Computed values

According to PBE, GaIn2BP4 (Pm) (+3% shear strain between [010] and [001]) has a calculated band gap E$_{g}$ of 0.21 eV.

According to RPBE, ordered Sn$_{0.125}$Si$_{0.875}$ (Pmm2, No. 25) (constrained to the GeSi$_{7}$ lattice) has a calculated band gap E$_{g}$ of 0.20 eV.

According to HSEsol, Ba$_{2}$SnTiO$_{6}$ (Pmm2, No. 25) has a calculated band gap E$_{g}$ of 3.72 eV.

According to HSEsol, TiWAs$_{2}$ (Imm2, No. 44) (+1% (010) biaxial strain) has a calculated band gap E$_{g}$ of 0.00 eV.